DFT-HSE06 run on ZrTi4Ir (C2/m), (010) facet, 9.0 Å slab finished: electronic DOS in a window of about ±0.2 eV centered on the Fermi energy = 0.669 states/eV per atom
DFT (LDA) run on Sr2In3Bi2 (C2/m) finished: electronic DOS in a window of about ±0.2 eV centered on the Fermi energy = 0.486 states/eV per atom
WC run on Au2Ag6Sb (Immm), (010) facet, 4.3 Å slab finished: electronic DOS in a window of about ±0.2 eV centered on the Fermi energy = 0.338 states/eV per atom
MS-B86bl run on Ru3RhAl4 (I4/mmm) finished: electronic DOS in a window of about ±0.2 eV centered on the Fermi energy = 0.559 states/eV per atom